DFT (r2SCAN) gives Y6CuAg5 (space group Immm) a CIELAB lightness of 70, a colour parameter a* of 6, a color parameter b* of 8 and a CIELAB chroma of 10.

DFT (r2SCAN) predicts that Ta2VAu2 (space group I4/mmm) has a CIELAB lightness of 77, a colour parameter a* of 0.00, a color parameter b* of -2 and a CIELAB chroma of 2.

DFT (r2SCAN) gives Zn3IrSr2 (space group Fmmm) a CIELAB lightness of 75, a colour parameter a* of -2, a color parameter b* of -4 and a CIELAB chroma of 5.

DFT (r2SCAN) predicts that Mg3InGa4 (space group Pmma) has a CIELAB lightness of 94, a colour parameter a* of 0.00, a color parameter b* of 0.00 and a CIELAB chroma of 0.00.

DFT (r2SCAN) predicts that InTi4PN2 (space group P-6m2) has a CIELAB lightness of 78, a colour parameter a* of 1, a color parameter b* of 2 and a CIELAB chroma of 2.

r²SCAN+rVV10 predicts that AsTe (space group P-3m1) has a CIELAB lightness of 91, a colour parameter a* of -1, a color parameter b* of -1 and a CIELAB chroma of 2.

DFT (r2SCAN) gives In9Sc2Sr (space group P4/mmm) a CIELAB lightness of 87, a colour parameter a* of 0.00, a color parameter b* of 6 and a CIELAB chroma of 6.

DFT (r2SCAN) predicts that ZnSc3C (space group Pm-3m) has a CIELAB lightness of 76, a colour parameter a* of -8, a color parameter b* of -5 and a CIELAB chroma of 9.